Simulation summary

YBiCu2O2Se2 (P4mm) by r2SCAN meta-GGA → formation energy -1.45 eV per atom
orthorhombic FeNiFrF6 (Imma) by r²SCAN+U → electron density of states mass 9.6 m_e, effective density of conduction states at 300 K 7.5e+20 per cm³, distance to the next conduction band of its spin 0.01 eV, distance to the conduction bottom of the other spin 2.46 eV, hole mass 3.0 m_e, hole density of states mass 3.3 m_e
rhombohedral Pu3NaK4O8 (R-3m) by r2SCAN meta-GGA → magnetisation 0.57 T, spin polarisation at Fermi level 100 %
monoclinic V2CoTe6 (C2/m) by r²SCAN+rVV10 → sizes of spin moments (with spin-orbit coupling, V) 1.63 μB